{"compound": "tetragonal UNi8", "space_group": "I4/mmm", "method": "DFT-r2SCAN", "net magnetic moment [μB/atom]": 0.00}
{"compound": "trechmannite (AgAsS2)", "method": "r²SCAN+rVV10", "net magnetic moment [μB/atom]": 0.00}
{"compound": "cubic V6RhCu", "space_group": "Pm-3", "method": "DFT-r2SCAN", "net magnetic moment [μB/atom]": 0.00}
{"compound": "rhombohedral InS", "space_group": "R3m", "method": "HSE06+D3", "net magnetic moment [μB/atom]": 0.00}